DFT results

Calculations on BaSrSnPbO$_{6}$ [F-43m, no. 216] with DFT-PBEsol (remark: doubtful: the cell and its end members may not have kept one structure) yield an energy of mixing from Ba2SnPbO6 and Sr2SnPbO6 in the Fm-3m structure of 2.920 meV/atom.